Calculated properties

SiMe3(NMe2) adsorbed on Si(111), with one F on each top Si atom, undissociated, 0.87 molecules/nm²
functional: r2SCAN+rVV10
remark: the gap nearly closes, so it's sensitive to the cell and method; an idealized termination
adsorbate net charge from Bader analysis: 0.11 e
E_vac(after adsorption) − E_vac(before adsorption): -0.43 eV

hydroxylated α-Al2O3(0001) slab bearing 15.3 bridging OH per square nanometer of surface, gain peak (mostly the O-H stretch of weakly hydrogen-bonded OH bonded to two Al; the highest in wavenumber of 3 such) in the infrared difference spectrum (after less before, reacting groups only, field normal to the surface, 20 cm-1 line width) of the step Ru(dmbd)(CO)3 → Ru(dmbd)(CO)2* + CO (dmbd = 2,3-dimethylbutadiene), lateral cell size 1.4 nm²
functional: r2SCAN+rVV10
remark: not checked against measurements; the product may have lower forms
height-matched single-line IR intensity gained per simulation cell: 29 km/mol

amorphous GaZnO_x (Ga/Zn = 5/1), Zn atom (neighbours O at 1.92, 2.00, 2.04 and 2.12 Å; nearest metal Ga at 3.08 Å; 2.84 Å from the defect) at interstitial H (charge +1; as a hydroxyl; nearest metals Ga at 2.3 Å, Zn at 2.4 Å, Zn at 2.8 Å, Ga at 3.0 Å and Ga at 3.3 Å)
functional: r2SCAN ΔSCF
remark: not checked against measurements; a learned potential made the glass; without the cell's charged background, about 0.2 eV higher per unit of positive charge
Zn 2p core-level binding energy shift relative to the Zn average in the defect-free film: 0.64 eV

zirconium-doped 2H-MoS2 (P63/mmc) at a doping level of 3.7×10²⁰ atoms/cm³ (2% Mo-site substitution), periodically doped bulk layered solid, neutral dopants, cell held at the pristine r2SCAN+rVV10 size and shape, no spin-orbit interaction
functional: LAK on r2SCAN+rVV10 geometries
remark: not checked against measurements; its carriers just fill a band of the ordered array, and might be free in a random alloy
doping-induced valence band edge shift (aligned at the host cores): 0.089 eV
valence-band-edge spectral weight after doping: 86 %
Zr contribution to the valence band maximum: 2.6 %
doping-induced conduction band edge shift (aligned at the host cores): 0.023 eV
unfolded spectral weight of the conduction band minimum: 97 %
Zr share of the CB edge: 0.1 %

beta-Ga2O3 (space group C2/m), Be on Ga's site next to Mg on Ga's site, in its lowest form at each charge
functional: r²SCAN
remark: not checked against measurements
(-/0) thermodynamic transition level above the valence band edge: 0.22 eV
pressure coefficient of ε(0/-1) − E_V: -21 meV/GPa
pressure coefficient of E_C − ε(0/-1): 66 meV/GPa

amorphous In-Ga-Zn-O (In:Ga:Zn = 3:1:1), In atom (bonded to 4 O at 2.01 to 2.08 Å), quenched, defect-free, sample ID 8
functional: r²SCAN
remark: such values missed their lab check, which had only other elements; a learned potential made the glass
¹¹⁵In nuclear quadrupole coupling constant (C_Q): -140 MHz
electric-field-gradient (EFG) asymmetry η: 0.48

Mo monomer at an A step (square microfacet) on Al(111)
functional: RPBE
remark: the adatom is metastable, as it's lower once it enters or rearranges the surface
relative energy of the lower-edge step site (terrace = 0): -1.461 eV

W-for-Sc substitution at the coincidence-site-lattice interface of Al3Sc(111) with O-terminated α-quartz SiO2(0001), optimal segregation site, A = 0.87 nm² per solute, coincidence lattice of 3:4 surface meshes, azimuthal rotation 30°, SiO2 strained by 1.7% and 1.7%
functional: r²SCAN
remark: an idealized interface, with no sites tried inside the SiO2; the partner has distorted; a lower structure may exist
nearest Al neighbour distance from the W solute: 2.70 Å
site volume of the W solute from Voronoi tessellation: 15.9 Å3

a-InGaZnO4 (cooling rate 3 K/ps), O atom (bonded to 1 In, 1 Ga and 2 Zn; 2.79 Å from the defect) at an O vacancy holding one H (charge -1; as H on metal; the missing O was bonded to 2 Ga and 2 Zn; nearest metals Ga at 1.6 Å, Zn at 1.7 Å, Zn at 2.0 Å, Ga at 2.5 Å and Zn at 3.4 Å)
functional: r²SCAN
remark: not checked against measurements; a learned potential made the glass; it may ionize in a larger cell; metals trap two of the electrons, and in HSE06 such forms are almost never as stable as charge +1; without the cell's charged background, about 0.2 eV higher per unit of positive charge; with the core hole its sign may differ
O 1s binding energy shift without final-state effects, relative to the O average in the defect-free film: -0.16 eV
O 1s binding energy shift in the initial-state approximation, relative to the same atom without the defect: -0.04 eV

CH3C(CH2)OH adsorbed on Al/Ru-terminated RuAl(110)
functional: optB88-vdW//rev-vdW-DF2
remark: the same calculation in rev-vdW-DF2 missed its lab check
surface binding energy of the adsorbate, E_b (negative if bound): -1.31 eV
ΔE_form with CH4, H2O and H2 gases as the energy reference: 2.00 eV

HfSiO4 (space group I41/amd), Zr on Si's site
functional: r²SCAN
remark: this charge state isn't settled
d_min(Zr–O), q = -4: 1.97 Å
Zr off-site displacement, q = -4: 0.34 Å

amorphous In-Ga-Zn-O (In:Ga:Zn = 2:1:3), Zn atom (bonded to 4 O; 3.15 Å from the defect) at an O vacancy holding one H (charge +1; as H on metal; the missing O was bonded to 3 In and 1 Zn; nearest metals In at 2.0 Å, In at 2.1 Å, Zn at 2.5 Å, In at 2.6 Å and Zn at 3.2 Å)
functional: LAK on r2SCAN geometries
remark: such values missed their lab check; a learned potential made the glass
⁶⁷Zn C_Q: -13.1 MHz

bare Mo(110), band of the C-O stretch of O bonded to C and two Mo (the higher in wavenumber of 2 such; one mode per cell) at the reacting site after the step W(CO)6 → W(CO)5* + CO*, 1.1 nm² cell
functional: r2SCAN+rVV10
remark: such values missed their lab check in r2SCAN+rVV10; the product may have lower forms
ω_harm: 1371 1/cm

the reaction Rh(EtCp)(cod)* → Rh(cod)* + (EtCp)* on Rh(111) precovered with 7.6 O per nm², 1.57 nm² cell, cod: 1,5-cyclooctadiene
functional: harmonic transition-state theory on r2SCAN+rVV10//rev-vdW-DF2
remark: the same calculation in rev-vdW-DF2 missed its lab check on clean surfaces' barriers; the layer has a lower arrangement that the search missed; the layer rearranges into a higher form than its reference, and a lower one may exist; the search may have missed a lower arrangement of the layer; any barrier to entering the layer is left out; the saddle is mainly another motion than the bond's breaking; the slab's lower magnetic state isn't used; may be too fast, as any rise to the separated fragments isn't counted
log10 of the reactive sticking coefficient at 300 °C, neglecting site blocking by the layer: -0.6

surface reaction CH3CH(CH3)OH(ads) → CH3C(CH3)OH(ads) + H(ads) on Ir(111) precovered with 1.9 ethylcyclopentadienyl groups per nm², simulation cell of 1.61 nm² in the surface plane
functional: r2SCAN+rVV10//rev-vdW-DF2
remark: the same calculation in rev-vdW-DF2 missed its lab check on clean surfaces' barriers
activation energy (E_a) relative to the adsorbed reactant state: 0.82 eV

Re/θ-TaN(0001) (single adatom, clean Ta-terminated surface)
functional: r2SCAN+rVV10
remark: this method missed its lab check on barriers; the slab's magnetism may be an artefact
lowest hopping diffusion barrier: 0.333 eV

CeO2 (space group Fm-3m), fluorite-type structure, in tension along [100], other stresses relaxed
functional: r²SCAN
remark: run without spin, though a magnetic state lies lower at the highest stress; past the first instability in r2SCAN
frequency of the softest non-translational phonon mode in a small supercell under 7.5% tensile strain (negative values denote imaginary modes): -2.91 THz
frequency of the softest non-translational phonon mode in a small supercell under 10% tensile strain (negative values denote imaginary modes): -4.56 THz
frequency of the softest non-translational phonon mode in a small supercell under 15% tensile strain (negative values denote imaginary modes): -6.87 THz
frequency of the softest non-translational phonon mode in a small supercell under 25% tensile strain (negative values denote imaginary modes): -10.07 THz
frequency of the softest non-translational phonon mode in a small supercell under 37.5% tensile strain (negative values denote imaginary modes): -12.49 THz

amorphous Al2O3 film on amorphous InGaZnO4, O vacancy with added N (charge +5; 1.9 Å into the amorphous InGaZnO4 from the interface; nearest its centre are N at 0.0 Å, O at 1.2 Å and O at 1.3 Å) in a stack
functional: PBEsol on HSE06 geometries
remark: atoms' shifts narrowly missed their lab check; one small model of the interface; includes a wider rearrangement of the stack; an unsure alignment; atoms move off their sites; the passivant doesn't stay bonded at the defect
defect-induced Ga 2p BE shift in the initial-state approximation (one atom, 3.4 Å from the defect center): 0.53 eV
defect-induced O 1s BE shift in the initial-state approximation (one atom, 3.5 Å from the defect center): 0.73 eV
defect-induced In 3d BE shift in the initial-state approximation (one atom, 3.7 Å from the defect center): 0.86 eV
defect-induced O 1s BE shift in the initial-state approximation (one atom, 3.7 Å from the defect center): 0.52 eV

crystalline BAs (F-43m) containing 3.12 Be_B impurities per hundred B sites (1.1×10²¹ cm⁻³), periodic neutral impurities, r2SCAN lattice of the undoped host, spin-orbit coupling neglected
functional: r²SCAN
remark: not checked against measurements
band velocity renormalization v/v_undoped at the Fermi surface (corrected for Brillouin-zone folding): 0.98
band-unfolding weight on the Fermi surface: 93 %
Be character of the band at the Fermi surface: 2.9 %
band weight on replaced host atom (undoped, at FS): 1.4 %

otherwise uncovered (110) surface of InAs, reaction C2H5* + H* → C2H6(g) (recombinative desorption) at two bonded surface atoms (In-C2H5 and As-H), 1.57 nm² slab cell
functional: transition-state theory on ωB97M-V//r2SCAN+rVV10
remark: r2SCAN+rVV10 missed its lab check on barriers
log k (base 10, s⁻¹), 400 °C: 0.3
log k (base 10, s⁻¹), 550 °C: 2.6
log k (base 10, s⁻¹), 700 °C: 4.2

amorphous SiO2 surface carrying 4.1 × 10¹⁴ OH/cm², band of the antisymmetric Si-C stretch of CH3 bonded to Si (mixed with the skeletal bend at Si bonded to two C and two O; rock of CH3 bonded to Si; one mode per cell) at the reacting site after the step O-H* + SiMe3(OMe) → O-SiMe2(OMe)* + CH4, lateral cell size 1.5 nm²
functional: GGA-PBEsol
remark: such values missed their lab check in r2SCAN+rVV10; one small patch, and a learned potential made the glass; the product may have lower forms
ω_harm: 806 1/cm

cyclo[CCH2CHCHCHCH2CH2CH] adsorbed on Al/Cu-terminated θ-CuAl2(101)
functional: RPBE//rev-vdW-DF2
remark: the same calculation in rev-vdW-DF2 missed its lab check
formation energy ΔE_f with respect to gaseous CH4 and H2: 10.42 eV

CMo (space group #187), Ca diffusion via vacancies, substitutional on the Mo site, paired with V_Mo
functional: RPBE on r2SCAN geometries
remark: not checked against measurements; activation energies built on it missed their lab check
activation energy for migration within the (001) plane: 3.82 eV
upper bound on the 3D migration barrier: 3.84 eV
maximum saddle-point energy of the dopant-moving jumps, with the lowest dopant–vacancy pair as zero: 1.21 eV

gaseous Rh(thd)(CO)2, name: dicarbonyl(2,2,6,6-tetramethyl-3,5-heptanedionato)rhodium
functional: binary-encounter-Bethe (BEB) theory on G0W0 levels//ωB97X-D3(BJ)
remark: not checked against measurements
total ionization cross section at an incident electron energy of 10 eV: 0.643 Å²
total ionization cross section at an incident electron energy of 12 eV: 2.06 Å²
total ionization cross section at an incident electron energy of 15 eV: 6.08 Å²
total ionization cross section at an incident electron energy of 20 eV: 15.5 Å²
total ionization cross section at an incident electron energy of 30 eV: 29.9 Å²
total ionization cross section at an incident electron energy of 50 eV: 42.1 Å²